First-principles data

DFT-PBEsol run on Sn at the Σ11 (332)[1-10] symmetric tilt grain boundary in bcc Mo, one solute atom per 0.93 nm² (remark: the same calculation in r2SCAN missed its lab check) finished: E_seg at the most favorable segregation site, relative to a substitutional site in bulk Mo (negative if bound) = -0.76 eV